Calculated properties

Q: What does r2SCAN meta-GGA give for a neutral Ir monovacancy (VIr) in Ir4Ga3Al (Im-3m)?
A: The net magnetic moment of the vacancy supercell relative to the pristine supercell is 0.00 μ_B.

Q: What does r2SCAN meta-GGA give for YScCu2 (Fm-3m)?
A: The ΔE_f is -0.22 eV atom⁻¹.

Task: estimate the GGA-PBEsol result for ScCoGa (Pnma).
Answer: average volume per atom 15.2 Å3/atom

Q: What does r²SCAN+rVV10 give for RhO2 (rhodium dioxide) (Pnma)?
A: The energy above the lowest-energy combination of other phases is 88 meV per atom and the total DOS at the Fermi energy is 0.16 per eV per atom.